## wurtzite GaN in P63mc, Ge on Ga's site next to a vacancy of N, charge +1, spin 1/2, about C3v symmetry, nucleus: Ge with 3 N at 1.92 Å, part of the defect and with the most spin
PBEsol on HSE06 geometries results
remark: the isotropic part lacks core polarization
isotropic ⁷³Ge hyperfine coupling a: -399 MHz
axial ⁷³Ge hyperfine coupling b (A∥ = a + 2b): -11.7 MHz